Relaxed structures from a DFT study of an adatom of Cl on the S face on free-standing monolayer WSSe (Janus 2H)

They can include metastable forms and reference structures, such as a clean host or a free molecule. Learned potentials proposed many of the starting structures, and made any amorphous part.

A slab (ClS36Se36W36, net moment 1 μB), relaxed in HSE06:
109
Lattice="19.3317 0 0 -9.6658 16.7417 0 0 0 19" pbc="T T F"
Se -0.016 1.851 6.671
Se 3.207 1.852 6.674
Se 6.43 1.851 6.671
Se 9.652 1.851 6.669
Se 12.873 1.851 6.669
Se 16.094 1.851 6.669
Se -1.625 4.641 6.671
Se 1.596 4.643 6.671
Se 4.818 4.643 6.671
Se 8.039 4.641 6.67
Se 11.262 4.642 6.669
Se 14.484 4.642 6.669
Se -3.237 7.432 6.669
Se -0.015 7.433 6.669
Se 3.207 7.432 6.67
Se 6.429 7.433 6.669
Se 9.651 7.432 6.669
Se 12.873 7.432 6.668
Se -4.848 10.222 6.669
Se -1.626 10.222 6.669
Se 1.596 10.222 6.669
Se 4.818 10.222 6.669
Se 8.04 10.222 6.669
Se 11.262 10.222 6.669
Se -6.459 13.014 6.671
Se -3.236 13.012 6.669
Se -0.015 13.013 6.669
Se 3.207 13.013 6.669
Se 6.429 13.013 6.669
Se 9.65 13.012 6.669
Se -8.071 15.802 6.671
Se -4.847 15.802 6.671
Se -1.626 15.803 6.67
Se 1.596 15.803 6.669
Se 4.818 15.803 6.669
Se 8.04 15.803 6.671
W 1.589 2.786 8.367
W 4.825 2.786 8.367
W 8.042 2.78 8.364
W 11.262 2.782 8.362
W 14.483 2.782 8.362
W 17.704 2.78 8.364
W -0.015 5.574 8.364
W 3.207 5.572 8.366
W 6.429 5.574 8.364
W 9.651 5.572 8.362
W 12.873 5.572 8.362
W 16.095 5.572 8.363
W -1.626 8.362 8.362
W 1.596 8.363 8.363
W 4.818 8.363 8.363
W 8.04 8.362 8.362
W 11.262 8.362 8.362
W 14.484 8.362 8.362
W -3.237 11.152 8.362
W -0.015 11.153 8.362
W 3.207 11.153 8.362
W 6.429 11.152 8.362
W 9.651 11.152 8.362
W 12.873 11.152 8.363
W -4.846 13.942 8.364
W -1.626 13.942 8.363
W 1.596 13.943 8.362
W 4.818 13.943 8.362
W 8.04 13.942 8.363
W 11.26 13.942 8.364
W -6.459 16.725 8.367
W -3.237 16.733 8.365
W -0.014 16.733 8.363
W 3.207 16.733 8.362
W 6.428 16.733 8.363
W 9.651 16.733 8.366
S -0.021 1.851 9.893
S 3.208 1.852 9.855
S 6.435 1.851 9.893
S 9.653 1.851 9.89
S 12.873 1.852 9.889
S 16.092 1.851 9.89
S -1.627 4.642 9.89
S 1.594 4.648 9.893
S 4.82 4.648 9.893
S 8.041 4.642 9.89
S 11.262 4.642 9.888
S 14.483 4.642 9.889
S -3.237 7.432 9.889
S -0.016 7.434 9.89
S 3.207 7.434 9.89
S 6.43 7.434 9.89
S 9.651 7.432 9.889
S 12.873 7.432 9.888
S -4.848 10.222 9.889
S -1.626 10.222 9.889
S 1.596 10.223 9.889
S 4.818 10.223 9.889
S 8.04 10.222 9.889
S 11.262 10.222 9.889
S -6.459 13.012 9.89
S -3.235 13.011 9.89
S -0.014 13.012 9.889
S 3.207 13.013 9.889
S 6.428 13.012 9.889
S 9.649 13.011 9.89
S -8.074 15.798 9.893
S -4.844 15.798 9.893
S -1.624 15.802 9.89
S 1.597 15.803 9.889
S 4.817 15.803 9.889
S 8.038 15.802 9.89
Cl 3.24 1.854 12.332

A slab (ClS36Se36W36, net moment 1 μB), relaxed in HSE06:
109
Lattice="19.3317 0 0 -9.6658 16.7417 0 0 0 19" pbc="T T F"
Se 0 1.861 6.673
Se 3.222 1.861 6.673
Se 6.443 1.859 6.672
Se 9.665 1.86 6.669
Se 12.888 1.86 6.669
Se 16.111 1.859 6.672
Se 1.611 4.65 6.672
Se 8.055 4.65 6.669
Se 14.499 4.65 6.669
Se -1.611 4.651 6.67
Se 4.833 4.651 6.67
Se 11.277 4.65 6.668
Se -3.222 7.441 6.669
Se 0 7.44 6.669
Se 3.222 7.44 6.669
Se 6.444 7.441 6.669
Se 9.666 7.441 6.669
Se 12.888 7.441 6.669
Se -4.832 10.231 6.67
Se -1.611 10.231 6.669
Se 1.611 10.231 6.669
Se 4.833 10.231 6.669
Se 8.054 10.23 6.67
Se 11.277 10.232 6.672
Se -6.443 13.02 6.673
Se -3.222 13.021 6.672
Se 0 13.021 6.669
Se 3.222 13.021 6.669
Se 6.444 13.021 6.672
Se 9.665 13.02 6.673
Se -8.055 15.811 6.676
Se -4.832 15.811 6.673
Se -1.61 15.811 6.67
Se 1.611 15.811 6.669
Se 4.832 15.811 6.67
Se 8.054 15.811 6.673
W 3.229 0.004 8.37
W 6.446 -0.002 8.366
W 9.666 0 8.363
W 12.887 0 8.363
W 16.108 -0.002 8.366
W 19.325 0.004 8.37
W -1.611 2.793 8.366
W 1.611 2.79 8.368
W 4.833 2.792 8.366
W 8.055 2.79 8.363
W 11.277 2.79 8.362
W 14.498 2.79 8.363
W -3.222 5.581 8.363
W 0 5.581 8.364
W 3.222 5.581 8.364
W 6.444 5.581 8.363
W 9.666 5.58 8.362
W 12.888 5.58 8.362
W -4.833 8.37 8.363
W -1.611 8.371 8.362
W 1.611 8.371 8.362
W 4.833 8.371 8.363
W 8.055 8.37 8.363
W 11.277 8.37 8.363
W -6.442 11.16 8.366
W -3.221 11.16 8.364
W 0 11.161 8.363
W 3.222 11.161 8.363
W 6.443 11.16 8.364
W 9.664 11.16 8.366
W 11.277 13.943 8.37
W -4.833 13.951 8.368
W -1.61 13.951 8.364
W 1.611 13.951 8.363
W 4.832 13.951 8.364
W 8.055 13.951 8.368
S -0.003 1.866 9.895
S 3.225 1.866 9.895
S 6.446 1.861 9.891
S 9.667 1.86 9.889
S 12.887 1.86 9.889
S 16.108 1.861 9.891
S -1.612 4.653 9.891
S 1.611 4.653 9.891
S 4.834 4.653 9.891
S 8.056 4.651 9.889
S 11.277 4.65 9.888
S 14.498 4.651 9.889
S -3.222 7.44 9.889
S 0 7.442 9.889
S 3.222 7.442 9.889
S 6.444 7.44 9.889
S 9.666 7.44 9.889
S 12.888 7.44 9.889
S -4.831 10.228 9.891
S -1.61 10.23 9.889
S 1.611 10.231 9.889
S 4.832 10.23 9.889
S 8.053 10.228 9.891
S 11.277 10.229 9.891
S -6.44 13.016 9.895
S -3.22 13.02 9.891
S 0.001 13.02 9.889
S 3.221 13.02 9.889
S 6.442 13.02 9.891
S 9.662 13.016 9.895
S -8.055 15.811 9.857
S -4.826 15.81 9.895
S -1.608 15.811 9.891
S 1.611 15.811 9.889
S 4.83 15.811 9.891
S 8.048 15.811 9.895
Cl -8.05 15.813 12.332

A slab (ClS36Se36W36, charge -1), relaxed in HSE06:
109
Lattice="19.3317 0 0 -9.6658 16.7417 0 0 0 19" pbc="T T F"
Se 0.007 1.838 6.658
Se 3.214 1.838 6.658
Se 6.441 1.841 6.661
Se 9.665 1.841 6.664
Se 12.889 1.841 6.665
Se 16.113 1.841 6.662
Se -1.608 4.632 6.661
Se 1.611 4.627 6.666
Se 4.83 4.632 6.661
Se 8.054 4.633 6.662
Se 11.277 4.632 6.664
Se 14.5 4.633 6.663
Se -3.22 7.424 6.664
Se 0.001 7.421 6.667
Se 3.22 7.421 6.667
Se 6.442 7.424 6.664
Se 9.665 7.424 6.664
Se 12.888 7.424 6.664
Se -4.832 10.216 6.665
Se -1.611 10.215 6.668
Se 1.611 10.214 6.669
Se 4.832 10.215 6.668
Se 8.054 10.216 6.665
Se 11.277 10.215 6.664
Se -6.444 13.008 6.663
Se -3.224 13.007 6.668
Se -0.001 13.005 6.669
Se 3.222 13.005 6.669
Se 6.446 13.007 6.668
Se 9.666 13.008 6.663
Se -8.055 15.803 6.659
Se -4.839 15.798 6.668
Se -1.614 15.794 6.667
Se 1.611 15.793 6.668
Se 4.836 15.794 6.668
Se 8.061 15.798 6.668
W 4.824 2.768 8.348
W 17.73 2.768 8.348
W 11.277 13.945 8.35
W 1.611 2.762 8.364
W 8.053 2.773 8.354
W 11.277 2.772 8.357
W 14.501 2.773 8.355
W 0 5.56 8.358
W 3.221 5.56 8.357
W 6.442 5.562 8.354
W 9.665 5.563 8.355
W 12.888 5.563 8.355
W 16.111 5.562 8.354
W -1.61 8.353 8.359
W 1.611 8.353 8.36
W 4.832 8.353 8.359
W 8.054 8.354 8.357
W 11.277 8.354 8.356
W 14.5 8.354 8.357
W -3.222 11.145 8.359
W 0 11.144 8.361
W 3.222 11.144 8.361
W 6.444 11.145 8.36
W 9.666 11.146 8.356
W 12.887 11.146 8.356
W -4.836 13.937 8.359
W -1.612 13.935 8.361
W 1.611 13.934 8.362
W 4.834 13.935 8.361
W 8.058 13.937 8.36
W -9.656 16.73 8.365
W -6.454 16.73 8.365
W -3.225 16.726 8.358
W -0.001 16.724 8.359
W 3.223 16.724 8.359
W 6.447 16.726 8.359
S 0.009 1.839 9.898
S 3.214 1.839 9.898
S 6.436 1.846 9.881
S 9.663 1.844 9.883
S 12.89 1.844 9.883
S 16.118 1.846 9.881
S -1.609 4.625 9.881
S 1.611 4.626 9.886
S 4.831 4.625 9.88
S 8.053 4.632 9.88
S 11.277 4.633 9.881
S 14.501 4.632 9.88
S -3.221 7.421 9.883
S 0 7.419 9.885
S 3.222 7.419 9.885
S 6.443 7.421 9.883
S 9.665 7.423 9.882
S 12.888 7.424 9.882
S -4.835 10.215 9.883
S -1.612 10.213 9.886
S 1.611 10.213 9.887
S 4.834 10.213 9.886
S 8.056 10.215 9.884
S 11.277 10.216 9.881
S -6.45 13.01 9.882
S -3.225 13.006 9.886
S -0.001 13.005 9.887
S 3.223 13.004 9.888
S 6.447 13.006 9.886
S 9.672 13.01 9.882
S -8.055 15.805 9.9
S -4.839 15.799 9.887
S -1.615 15.796 9.886
S 1.611 15.796 9.886
S 4.836 15.797 9.886
S 8.061 15.799 9.888
Cl 1.614 0.922 12.342

A slab (ClS36Se36W36, charge +1), relaxed in rev-vdW-DF2:
109
Lattice="19.4273 0 0 -9.7137 16.8245 0 0 0 19" pbc="T T F"
Se -0.003 1.879 6.903
Se 3.241 1.879 6.902
Se 6.475 1.869 6.901
Se 9.713 1.871 6.891
Se 12.951 1.871 6.891
Se 16.189 1.869 6.901
Se -1.622 4.677 6.895
Se 1.619 4.675 6.899
Se 4.859 4.677 6.895
Se 8.096 4.673 6.891
Se 11.332 4.673 6.889
Se 14.569 4.673 6.891
Se -3.239 7.477 6.891
Se 0 7.478 6.891
Se 3.238 7.478 6.891
Se 6.476 7.477 6.891
Se 9.715 7.477 6.891
Se 12.95 7.477 6.891
Se -4.855 10.278 6.895
Se -1.619 10.281 6.891
Se 1.619 10.282 6.89
Se 4.856 10.281 6.891
Se 8.093 10.278 6.895
Se 11.332 10.282 6.901
Se -6.469 13.078 6.902
Se -3.236 13.085 6.899
Se 0.001 13.086 6.891
Se 3.237 13.086 6.891
Se 6.474 13.085 6.899
Se 9.707 13.078 6.902
Se -8.095 15.89 6.94
Se -4.847 15.888 6.902
Se -1.615 15.89 6.895
Se 1.619 15.891 6.891
Se 4.852 15.89 6.895
Se 8.085 15.888 6.902
W 3.28 0.025 8.63
W 9.717 0.003 8.608
W 12.948 0.003 8.608
W 19.384 0.025 8.63
W -1.622 2.815 8.618
W 1.619 2.808 8.621
W 4.859 2.815 8.618
W 8.098 2.806 8.61
W 11.332 2.805 8.607
W 14.567 2.806 8.61
W -0.003 5.612 8.611
W 3.24 5.612 8.611
W 6.479 5.61 8.608
W 9.714 5.608 8.607
W 12.95 5.608 8.607
W 16.185 5.61 8.608
W -1.62 8.412 8.607
W 1.619 8.413 8.607
W 4.857 8.412 8.607
W 8.095 8.408 8.608
W 11.332 8.409 8.61
W 14.57 8.408 8.608
W -6.468 11.209 8.618
W -3.236 11.212 8.611
W 0 11.216 8.607
W 3.238 11.216 8.607
W 6.474 11.212 8.611
W 9.706 11.209 8.618
W -4.854 14.019 8.62
W -1.614 14.021 8.611
W 1.619 14.021 8.607
W 4.852 14.021 8.611
W 8.092 14.019 8.621
W 11.332 13.971 8.63
W -3.228 16.822 8.618
W 6.465 16.822 8.618
S -8.095 15.89 10.028
S 11.332 4.673 10.149
S -3.238 7.477 10.15
S 6.476 7.477 10.15
S 1.619 10.282 10.148
S 1.619 15.89 10.15
S -0.011 1.896 10.166
S 3.248 1.895 10.166
S 6.483 1.874 10.156
S 9.717 1.871 10.151
S 12.948 1.871 10.151
S 16.181 1.874 10.156
S -1.625 4.686 10.155
S 1.619 4.684 10.155
S 4.862 4.686 10.154
S 8.098 4.675 10.151
S 14.567 4.675 10.151
S 0 7.481 10.15
S 3.238 7.482 10.15
S 9.714 7.474 10.151
S 12.951 7.474 10.151
S -4.849 10.271 10.154
S -1.616 10.28 10.15
S 4.854 10.28 10.15
S 8.087 10.271 10.154
S 11.332 10.273 10.156
S -6.459 13.064 10.166
S -3.229 13.081 10.154
S 0.003 13.084 10.15
S 3.234 13.084 10.15
S 6.467 13.081 10.155
S 9.696 13.064 10.166
S -4.83 15.885 10.166
S -1.606 15.888 10.154
S 4.843 15.889 10.154
S 8.067 15.886 10.166
Cl -8.097 15.889 12.111

A slab (ClS36Se36W36, net moment 1 μB), relaxed in rev-vdW-DF2:
109
Lattice="19.4273 0 0 -9.7137 16.8245 0 0 0 19" pbc="T T F"
Se 0 1.872 6.668
Se 3.239 1.873 6.667
Se 6.476 1.869 6.671
Se 9.714 1.87 6.67
Se 12.952 1.87 6.67
Se 16.19 1.869 6.671
Se -1.619 4.675 6.67
Se 1.619 4.674 6.67
Se 4.857 4.675 6.67
Se 8.095 4.673 6.67
Se 11.333 4.673 6.67
Se 14.57 4.673 6.67
Se -3.238 7.477 6.67
Se 0 7.478 6.67
Se 3.238 7.478 6.67
Se 6.476 7.477 6.67
Se 9.714 7.477 6.67
Se 12.952 7.477 6.67
Se -4.855 10.28 6.669
Se -1.618 10.281 6.67
Se 1.62 10.282 6.67
Se 4.857 10.281 6.67
Se 8.094 10.281 6.67
Se 11.333 10.282 6.671
Se -6.473 13.084 6.667
Se -3.237 13.085 6.67
Se 0.001 13.085 6.67
Se 3.238 13.085 6.67
Se 6.476 13.085 6.67
Se 9.712 13.084 6.667
Se -8.095 15.89 6.659
Se -4.853 15.889 6.667
Se -1.617 15.889 6.669
Se 1.619 15.89 6.67
Se 4.856 15.889 6.67
Se 8.092 15.889 6.668
W 3.243 0.003 8.381
W 6.478 -0.002 8.385
W 9.714 0 8.385
W 12.951 0 8.385
W 16.187 -0.001 8.385
W 19.423 0.003 8.382
W -1.619 2.807 8.385
W 1.619 2.804 8.385
W 4.857 2.806 8.385
W 8.095 2.804 8.385
W 11.333 2.804 8.385
W 14.571 2.804 8.385
W -3.238 5.608 8.385
W 0 5.609 8.385
W 3.239 5.609 8.385
W 6.476 5.608 8.385
W 9.714 5.608 8.385
W 12.952 5.608 8.385
W -4.857 8.412 8.385
W -1.619 8.412 8.385
W 1.619 8.412 8.385
W 4.857 8.412 8.385
W 8.095 8.412 8.385
W 11.333 8.412 8.385
W -6.473 11.215 8.385
W -3.237 11.216 8.385
W 0.001 11.216 8.385
W 3.238 11.216 8.385
W 6.476 11.216 8.385
W 9.712 11.215 8.385
W -4.856 14.02 8.385
W -1.618 14.02 8.385
W 1.619 14.02 8.385
W 4.857 14.02 8.385
W 8.095 14.02 8.385
W 11.333 14.015 8.382
S -0.001 1.872 9.927
S 3.24 1.872 9.927
S 6.476 1.869 9.926
S 9.714 1.869 9.926
S 12.952 1.87 9.926
S 16.19 1.869 9.926
S -1.619 4.675 9.927
S 1.619 4.674 9.926
S 4.857 4.675 9.927
S 8.095 4.673 9.926
S 11.333 4.673 9.926
S 14.57 4.673 9.926
S -3.238 7.477 9.926
S 0 7.478 9.927
S 3.238 7.478 9.927
S 6.476 7.477 9.926
S 9.714 7.477 9.926
S 12.952 7.477 9.926
S -4.855 10.281 9.927
S -1.618 10.281 9.927
S 1.619 10.282 9.926
S 4.857 10.281 9.927
S 8.094 10.28 9.927
S 11.333 10.282 9.926
S -6.474 13.083 9.927
S -3.237 13.086 9.926
S 0.001 13.085 9.927
S 3.238 13.086 9.927
S 6.476 13.086 9.927
S 9.713 13.083 9.927
S -8.094 15.89 9.873
S -4.853 15.89 9.926
S -1.617 15.889 9.927
S 1.619 15.89 9.926
S 4.855 15.889 9.927
S 8.092 15.89 9.927
Cl -8.085 15.883 12.341

A slab (ClS36Se36W36, charge -1), relaxed in rev-vdW-DF2:
109
Lattice="19.4273 0 0 -9.7137 16.8245 0 0 0 19" pbc="T T F"
Se 0.007 1.865 6.659
Se 3.232 1.865 6.658
Se 6.474 1.866 6.667
Se 9.713 1.867 6.671
Se 12.952 1.867 6.67
Se 16.192 1.867 6.666
Se -1.616 4.672 6.665
Se 1.619 4.667 6.669
Se 4.854 4.671 6.666
Se 8.094 4.672 6.669
Se 11.333 4.672 6.67
Se 14.571 4.673 6.668
Se -3.236 7.479 6.67
Se 0.001 7.475 6.672
Se 3.236 7.474 6.672
Se 6.474 7.478 6.669
Se 9.713 7.478 6.67
Se 12.952 7.479 6.67
Se -4.856 10.284 6.671
Se -1.619 10.283 6.674
Se 1.618 10.281 6.674
Se 4.856 10.282 6.673
Se 8.093 10.283 6.67
Se 11.332 10.283 6.67
Se -6.475 13.089 6.668
Se -3.239 13.089 6.675
Se 0 13.086 6.675
Se 3.238 13.086 6.675
Se 6.477 13.089 6.673
Se 9.713 13.089 6.667
Se -8.095 15.897 6.659
Se -4.861 15.892 6.671
Se -1.622 15.889 6.674
Se 1.619 15.889 6.674
Se 4.86 15.889 6.673
Se 8.1 15.893 6.671
W 0.011 0.006 8.387
W 3.227 0.006 8.388
W 6.472 0.001 8.386
W 9.713 -0.001 8.387
W 12.953 -0.001 8.386
W 16.194 0.002 8.385
W -1.609 2.798 8.373
W 1.619 2.791 8.386
W 4.847 2.798 8.373
W 8.093 2.803 8.382
W 11.333 2.803 8.384
W 14.572 2.803 8.381
W -3.236 5.607 8.381
W 0.001 5.604 8.384
W 3.237 5.603 8.384
W 6.474 5.607 8.381
W 9.713 5.608 8.383
W 12.952 5.608 8.383
W -4.856 8.413 8.384
W -1.618 8.411 8.386
W 1.619 8.411 8.387
W 4.855 8.411 8.385
W 8.093 8.413 8.384
W 11.332 8.413 8.383
W -6.476 11.218 8.383
W -3.238 11.218 8.387
W 0 11.216 8.389
W 3.237 11.216 8.388
W 6.475 11.218 8.386
W 9.713 11.218 8.383
W -8.095 14.032 8.375
W -4.86 14.023 8.387
W -1.62 14.021 8.389
W 1.619 14.02 8.389
W 4.858 14.021 8.388
W 8.098 14.023 8.386
S 0.012 1.863 9.939
S 3.226 1.863 9.939
S 6.466 1.872 9.923
S 9.711 1.87 9.926
S 12.955 1.87 9.926
S 16.199 1.872 9.922
S -1.616 4.664 9.922
S 1.619 4.663 9.926
S 4.854 4.664 9.922
S 8.092 4.672 9.923
S 11.333 4.673 9.924
S 14.573 4.673 9.922
S -3.237 7.475 9.925
S 0 7.472 9.926
S 3.237 7.472 9.926
S 6.474 7.475 9.925
S 9.713 7.478 9.924
S 12.952 7.478 9.924
S -4.859 10.283 9.927
S -1.62 10.281 9.928
S 1.619 10.28 9.929
S 4.857 10.28 9.928
S 8.096 10.283 9.926
S 11.332 10.284 9.924
S -6.483 13.092 9.924
S -3.242 13.088 9.929
S 0 13.086 9.931
S 3.239 13.086 9.93
S 6.479 13.088 9.928
S 9.72 13.093 9.924
S -8.095 15.904 9.94
S -4.866 15.895 9.929
S -1.623 15.892 9.929
S 1.62 15.891 9.929
S 4.861 15.892 9.928
S 8.103 15.895 9.928
Cl 1.627 0.936 12.342
